Calculated properties

Within ωB97M-V on a saddle from the learned potential OrbMol-v2, InF3 + SiH3N(CH3)2 → In(N(CH3)2)F2 + SiH3F (ligand exchange, gas phase) (remark: not checked against measurements; DFT didn't confirm this saddle) is found to have an electronic energy change from the separated reactants to the transition structure on the singlet potential energy surface of -99.0 kJ/mol.